First-principles data

Li2SrSiO4 [P3121], +1.12% shear strain between [11-20] and [1-100] / HSE06@PBE / calculated smallest direct gap 6.721 eV
KNaO [F-43m] / PBEsol (remark: doubtful) / hole mass (harmonic mean over directions) 3.971 m_e
Al3Ga2PSb4 [R3m] / PBEsol / volume 27.1 Å³/atom
Co3Pd [Imm2], spins ferromagnetic / PBEsol / formation energy 0.08 eV/atom